Calculated properties

Crystal	Symmetry	Case	Functional	Remark	Result
wolfram (W)	Im3̄m, No. 229	freestanding (110) thin film (t = 1.12 nm), 5 atomic planes, ordered array of 7 O adatoms per nm² on the upper surface	RPBE on rescaled r²SCAN geometries	-	N(EF) per atom of the conductor 0.594 states/(eV atom)
nickel monosilicide (NiSi)	Pnma, No. 62	random distribution of Mg on the Si sublattice, 6.2 defects per 100 lattice sites, i.e. 12% of the Si sublattice	LDA on PBEsol geometries	a cell changed shape, which a film might not allow	Fermi-level DOS per atom 0.24 states/(eV atom)